DFT results

Q: What does HISS give for the tetragonal MoCo₂Al (110) surface (P4/mmm, no. 123) (5.7 Å thick film)?
A: The calculated band gap is 0.00 eV.

Task: estimate the B3PW91 result for Cd3ZnSTe2Se (Pm).
Answer: volume 29.7 Å³ per atom

Q: What does PBEsol give for tetragonal NaBTiO₄ (I-4, no. 82)?
A: The lowest optical phonon at the zone centre (negative if imaginary) is 122.3 cm⁻¹.

Q: What does HSE06 give for the tetragonal Hf₅Ru₄In (110) surface (P4/mmm, no. 123) (4.5 Å thick film) (remark: doubtful)?
A: The density of states within about 0.2 eV of the Fermi level is 0.624 states/eV per atom.

Q: What does MGGAC give for the hexagonal BaCu₂Si (10-10) surface (P6₃/mmc, no. 194) (10.7 Å thick film)?
A: The work function is 2.70 eV.

Task: estimate the HSE06 result for hexagonal Lu₂O₂Se (P6₃/mmc, no. 194).
Answer: lattice constant a 3.749 Å, lattice constant c 13.44 Å, density 9.359 g/cm³, mean distance to the nearest neighbour 2.371 Å and shortest distance between two atoms 2.233 Å

Q: What does HSE06 give for the monoclinic AgCd₂GaSe₄ (010) surface (Cm, no. 8) (8.4 Å thick film)?
A: The electron affinity is 4.06 eV.

Task: estimate the PBEsol result for hexagonal PuBr₃ (P6₃/m, no. 176).
Answer: lattice constant a 7.792 Å, lattice constant c 4.270 Å, density 7.156 g/cm³, mean distance to the nearest neighbour 2.974 Å and mean distance from Pu to its 9 nearest neighbours 3.009 Å
In experiments on PuBr3 (orthorhombic, Cmcm), the density is 6.69 g/cm³ (293 K).

Task: estimate the WC result for Te substituting for Bi in a sheet of AlBiSe (1 in 12).
Answer: work function 3.42 eV

Task: estimate the PBEsol result for an Ag_Pd center in tetragonal LaRhPdGa₂ (I-4m2, no. 119) (1-in-5 replacement).
Answer: density of states within about 0.4 eV of the Fermi level 0.641 states/eV per atom

Task: estimate the MS-B86bl result for the (10-10) surface of Zr2Ni4ZnAl (P-3m1) (7.0 Å film).
Answer: work function 3.61 eV

Q: What does BEEF-vdW give for a Pb_In center in tetragonal LaAuZn₂In (I-4m2, no. 119) (1-in-5 replacement) (remark: doubtful: it includes the strain energy of another functional's geometry)?
A: The substitution energy is 0.32 eV.

Task: estimate the r2SCAN+rVV10 result for Cd substituting for Al in AlNbO4 (I41md) (1 in 6) (remark: doubtful: it includes the strain energy of another functional's geometry).
Answer: substitution energy 7.24 eV

Task: estimate the rVV10 result for Ca substituting for Y in Mg4LaY (F-43m) (1 in 8).
Answer: substitution energy -0.09 eV

Task: estimate the TM result for tetragonal MgTl₂SiTe₄ (I-42m, no. 121) (remark: doubtful: it includes the strain energy of another functional's geometry).
Answer: energy of formation -0.40 eV per atom

Task: estimate the r²SCAN result for a neutral Ca interstitial in Ca2Pt4AgGa3 (P-4m2) (40-atom cell, from the pure elements).
Answer: defect formation energy 1.34 eV

Q: What does HISS give for a 2D slab of monoclinic NbOBr₂ (C2, no. 5) (1L)?
A: The electron affinity is 4.41 eV.

Q: What does r²SCAN give for orthorhombic ordered AlP₀.₂₅As₀.₅Sb₀.₂₅ (Amm2, no. 38)?
A: The calculated widest gap near the Fermi level is 1.079 eV and the calculated gap between filled and empty levels is 1.079 eV.

Task: estimate the r²SCAN result for monoclinic BaPbAl₄O₈ (Pm, no. 6).
Answer: energy of formation -3.08 eV per atom

Task: estimate the PET-OMAD-S (machine-learned potential) result for tetragonal PdZrAs₂ (P4/nmm, no. 129).
Answer: shear modulus (Hill average) 52.81 GPa, Young's modulus (Hill average) 139.7 GPa, elastic constant C11 190.6 GPa, elastic constant C12 122.4 GPa, elastic constant C13 94.63 GPa and elastic constant C33 181.0 GPa

Q: What does PBEsol give for Mn2CoBi3S6 (C2/m)?
A: The density of states within about 0.4 eV of the Fermi level is 0.601 states/eV per atom, the spin polarisation near the Fermi level is -53.03 %, the shear modulus (Hill average) is 17.58 GPa, the Young's modulus (Hill average) is 49.37 GPa, the highest zone-centre vibration of the computed cell is 340.8 cm⁻¹ and the largest spin moment on one atom is 2.076 μB.

Task: estimate the AM05 result for the monoclinic TiVO₄ (001) surface (C2/m, no. 12) (6.2 Å thick film).
Answer: net moment 0.15 μB per atom

Task: estimate the vdW-DF result for hexagonal ordered Ti₂CGe₀.₅Sn₀.₅ (P-6m2, no. 187).
Answer: density of states within about 0.2 eV of the Fermi level 0.436 states/eV per atom

Task: estimate the r2SCAN+SOC result for the tetragonal Nb₅Mo₄Al (110) surface (P4/mmm, no. 123) (4.6 Å thick film).
Answer: work function 4.50 eV